Simulation summary

At the rev-vdW-DF2//r2SCAN+rVV10 level, aniline adsorbed on amorphous SiO2 with 4.1 Si-CH3 per nm² (coverage 0.69 per nm², intact) (remark: not checked against measurements; one small patch, and a learned potential made the glass) shows an energy of adsorption, negative when adsorption is favorable of -0.76 eV.
At the rev-vdW-DF2//r2SCAN+rVV10 level, adsorbed CF3COOH on unpassivated Ge(100) with a p(2×2) buckled-dimer reconstruction (coverage 0.78 per nm², intact) (remark: the same calculation in r2SCAN+rVV10 missed its lab check) shows an energy of adsorption, negative when adsorption is favorable of -0.62 eV.
According to optB88-vdW//rev-vdW-DF2, CH2CHOH_ads on iridium (111) (remark: the same calculation in rev-vdW-DF2 missed its lab check) has an Ead (negative = bound) of -1.46 eV and a formation energy (gas-phase references: CH4, H2O, H2) of 1.45 eV.
At the rev-vdW-DF2 level, MoOCl4 on the Si-terminated (110) surface of Mo5Si3 (remark: this method missed its lab check) shows an Ead (negative = bound) of -3.47 eV and a formation energy referenced to solid Mo and gas-phase HCl, H2O and H2 of -4.27 eV.
According to HSE06-D3//r2SCAN+rVV10, SiMe3(NHSiMe3) adsorbed on a free monolayer of MoS2 (coverage 0.72 per nm², intact) (remark: not checked against measurements) has an energy of adsorption, negative when adsorption is favorable of -0.85 eV.
At the RPBE-D3//r2SCAN+rVV10 level, ZrCp(NMe2)3 adsorbed on β-Si3N4(0001) with 6.0 OH and 6.0 NH per nm² (coverage 0.67 per nm², intact) (remark: not checked against measurements; the surface is metastable, as it has a lower form; at best metastable, as a reacted form is lower in r2SCAN+rVV10) shows an energy of adsorption, negative when adsorption is favorable of -0.63 eV.
At the r2SCAN+rVV10 level, benzotriazole adsorbed on hydroxylated α-Al2O3(0001), with 15.3 bridging OH per nm² (coverage 0.73 per nm², intact) (remark: not checked against measurements) shows an energy of adsorption, negative when adsorption is favorable of -1.02 eV.
At the r2SCAN+rVV10//rev-vdW-DF2 level, RuCl₄ adsorbed on the Ru(0001) surface (remark: the same calculation in rev-vdW-DF2 missed its lab check; may be bound too weakly, as this method favours another spin) shows an Ead (negative = bound) of -6.74 eV and a formation energy referenced to solid Ru and gas-phase HCl and H2 of -4.88 eV.
At the rev-vdW-DF2//r2SCAN+rVV10 level, CoCp(CO)2 adsorbed on bare Si0.5Ge0.5(100), with buckled dimers (p(2×2)) (coverage 0.82 per nm², intact) (remark: the same calculation in r2SCAN+rVV10 missed its lab check; partly dissociated, with a bond stretched by over 18%; one random arrangement of the alloy) shows an energy of adsorption, negative when adsorption is favorable of -1.35 eV.
According to ωB97M-V//r2SCAN+rVV10, NH2/H:4H-SiC(0001), with each top-layer Si bonded to a single H (coverage 1.02 per nm², intact) (remark: not checked against measurements; at best metastable, as a reacted form is lower in r2SCAN+rVV10) has an energy of adsorption, negative when adsorption is favorable of -0.12 eV.
According to RPA@PBEsol//r2SCAN+rVV10, N(ads) on bare W(110), atomic adsorption (coverage 0.88 per nm²) (remark: not checked against measurements; the RPA's k-mesh may be too coarse) has an energy of adsorption, negative when adsorption is favorable of -6.52 eV.
According to rev-vdW-DF2//r2SCAN+rVV10, HF adsorbed on fluorinated rutile TiO2(110) with 5.2 terminal and 5.2 bridging F per nm² (coverage 0.87 per nm², intact) (remark: not checked against measurements; depends on the slab's thickness; the surface is metastable, as it has a lower form) has an energy of adsorption, negative when adsorption is favorable of -0.20 eV.